Simulation summary

Within MS-PBEl, HIrSSe (space group R3m) is found to have a mean electron mass of 0.49 m_e. monoclinic Bi2Si2O7 (space group C2/m) was studied in HSE06 hybrid DFT, where its computed smallest direct gap equals 3.551 eV and its hole mass (harmonic mean over directions) equals 0.870 m_e.